* Co4 Cu3 O8 Pt1 in R$\bar{3}$m: OFR2 (remark: doubtful: it includes the strain energy of another functional's geometry) PtCoO$_2$–CuCoO$_2$ mixing energy (R$\bar{3}$m endmembers as reference) 27.78 meV atom⁻¹